| compound | case | method | remark | pair potential V(r) at r = 1.4 Å [eV] | pair potential V(r) at r = 1.5 Å [eV] | pair potential V(r) at r = 1.6 Å [eV] | pair potential V(r) at r = 1.8 Å [eV] | pair potential V(r) at r = 2 Å [eV] | pair potential V(r) at r = 2.2 Å [eV] |
|---|---|---|---|---|---|---|---|---|---|
| isolated Mo⁰–Cs⁰ atom pair | lowest electronic state found, relative to the separate atoms | scalar-relativistic LDA | not checked against measurements | 53.43 | 35.40 | 23.23 | 9.516 | 3.566 | 1.256 |